Calculated properties

r²SCAN+rVV10 predicts that the band of the antisymmetric C-H stretch of CH3 bonded to Ge (2 modes per cell) at the reacting site after the step SiH3CH3(g) → SiH3* + CH3* (at neighbouring atoms of two dimers in one row (bare Ge and bare Ge)) on Si(001)-(2×1) surface terminated with hydrogen except at the reaction site (cell area 2.4 nm²) (remark: the product may have lower forms) has a ν̃_harm of the band's lowest-wavenumber component of 3125 1/cm and a max. harmonic freq. in the band of 3136 1/cm. r²SCAN+rVV10 predicts that the band of the bend of CH bonded to two C and Hf (mixed with the C-C stretch of CH bonded to two C and Hf; the 3rd highest in wavenumber of 5 such; 6 modes per cell) at the reacting site after the step N-H* + Hf(MeCp)2Me(OMe) → N-Hf(MeCp)2(OMe)* + CH4 on β-Si3N4(0001) with surface densities of 6.0 nm⁻² for NH2 and 6.0 nm⁻² for NH (cell area 1.5 nm²) (remark: such values missed their lab check in r2SCAN+rVV10; the product may have lower forms) has a ν̃_harm of the band's lowest-wavenumber component of 1051 1/cm, a max. harmonic freq. in the band of 1108 1/cm, a harmonic vibrational wavenumber for light polarised along the surface normal of 1084 1/cm and a band position (harmonic, electric vector parallel to the surface) of 1079 1/cm. r²SCAN+rVV10 gives the band of the wag of CH2 bonded to C and N (mixed with the umbrella of CH3 bonded to C; 3 modes per cell) at the reacting site after the step O-H* + Hf(NEtMe)4 → O-Hf(NEtMe)3* + HNEtMe on amorphous SiO2 with 4.1 OH per nm² (1.5 nm² cell) (remark: such values missed their lab check in r2SCAN+rVV10; one small patch, and a learned potential made the glass; the product may have lower forms) a ν̃_harm of the band's lowest-wavenumber component of 1362 1/cm and a max. harmonic freq. in the band of 1378 1/cm.